Computed values

crystal, system, theory, remark, result
bare TiN(100) surface, "reaction [C6H6N]* + NiCp2 → C5H5* + [C6H6N]Ni(C5H5) (NiCp2 = bis(cyclopentadienyl)nickel) at a full inhibitor layer of aniline (bound by aniline → C6H6N* + ½ H2; 4.5 per nm²), 10 Pa gas pressure, 1.78 nm² cell", transition-state theory on rev-vdW-DF2//r²SCAN+rVV10, "not checked against measurements; a structure isn't fully relaxed; from a constrained structure, not a true saddle; its electronic state is in doubt; with estimated vibrations", "Arrhenius activation energy E_a with the adsorbed state as initial state, T = 250 °C 4.62 eV; log10(k/s⁻¹) from the adsorbed state at 250 °C -31.5"
bare Ru(0001) surface, "reaction Hf(NMe2)4 → C8H23HfN4* + H* (by C-H scission; Hf(NMe2)4 = tetrakis(dimethylamido)hafnium) at a full inhibitor layer of (diethylamino)trimethylsilane (bound by SiMe3(NEt2) → SiC7H18N* + ½ H2; 1.9 per nm²), less one molecule per cell,, 10 Pa gas pressure, 1.57 nm² cell", transition-state theory on rev-vdW-DF2//r²SCAN+rVV10, not checked against measurements; an unconfirmed saddle; with estimated vibrations, "Arrhenius activation energy E_a with the adsorbed state as initial state, T = 250 °C 0.36 eV; log10(k/s⁻¹) from the adsorbed state at 250 °C 9.6; base-10 logarithm of the reverse rate coefficient in s⁻¹ at 250 °C 4.8; log10 of the reaction probability at 250 °C 0.0"
bare W(110) surface, "reaction MoO2Cl2 → MoO2Cl2* (between the inhibitors) at a full inhibitor layer of butanethiol (bound by BuSH → C4H9S* + ½ H2; 6.1 per nm²), less one molecule per cell,, 10 Pa gas pressure, 1.48 nm² cell", transition-state theory on rev-vdW-DF2//r²SCAN+rVV10, "not checked against measurements; from a constrained structure, not a true saddle; its electronic state is in doubt; the adsorbed precursor is ionized, so this holds only at about one per cell; the inhibitors move aside, over an unknown barrier; the reference layer relaxed to a lower form; the top may be a constrained point on the way into the layer; with estimated vibrations", "log10 of the net rate per site in s⁻¹ at 250 °C, for this reaction in the absence of competing ones 3.1; log10 of the net rate per site in s⁻¹ at 400 °C, for this reaction in the absence of competing ones 2.3; log10 of the net rate per site in s⁻¹ at 550 °C, for this reaction in the absence of competing ones 1.8"
amorphous HfO2 surface bearing 6.7 OH groups per nm², "trichloro(propyl)silane adsorbed, lateral cell area: 1.19 nm²", r²SCAN+rVV10, includes a rearrangement of the surface; one patch of a glass that a learned potential made, "adsorption entropy ΔS_ads at 250 °C and 1 bar, harmonic approximation -209 J/(mol K)"
bare Cu(111) surface, "reaction Mo(NtBu)2(NMe2)2 → C12H29MoN4* + H* (by C-H scission; Mo(NtBu)2(NMe2)2 = bis(tert-butylimido)bis(dimethylamido)molybdenum), 10 Pa gas pressure, 1.48 nm² cell", transition-state theory on r²SCAN+rVV10, this method missed its lab check on sticking probabilities, log10(k/s⁻¹) from the adsorbed state at 250 °C 4.4; base-10 logarithm of the reverse rate coefficient in s⁻¹ at 250 °C 8.2; log10 of the reaction probability at 250 °C -0.2
amorphous SiO2 with 4.1 OH per nm², "reaction C2H6ClSi* + H2 → C2H7ClSi + H* at a full inhibitor layer of dichlorodimethylsilane (bound by SiMe2Cl2 + H* → SiC2H6Cl* + HCl; 2.8 per nm²), 1.45 nm² cell, gas at 10 Pa", transition-state theory on rev-vdW-DF2//r²SCAN+rVV10, r2SCAN+rVV10 missed its lab check on layers' densities and losses; one patch of a glass that a learned potential made; the slab has a lower form, "Arrhenius activation energy E_a with the adsorbed state as initial state, T = 250 °C 2.48 eV; log10(k/s⁻¹) from the adsorbed state at 250 °C -14.0; base-10 logarithm of the reverse rate coefficient in s⁻¹ at 250 °C -2.1; log10 of the reaction probability at 250 °C -26.8"